zinc-blende GaSb (F-43m), Y on Ga's site, neutral, Y relaxed off the site, like an interstitial beside a vacancy; DFT (PBEsol) (remark: from a small supercell, whose images affect the defect strongly; the host's gap nearly or wholly closes in this functional); Y–Ga bond-stretching force constant k (3 closest Ga among the neighbours of Y and of its original site) 3.0 eV/Å²; Y–Sb bond-stretching force constant k (3 closest Sb among the neighbours of Y and of its original site) 4.1 eV/Å²; radial force constant for the 4th to 6th shortest Y–Sb contacts (counting Sb atoms neighbouring Y or its unrelaxed site) 1.7 eV/Å²; k_stretch(Y–Sb) for the 7th closest Sb to Y among those adjacent to it or to its initial site 0.3 eV/Å²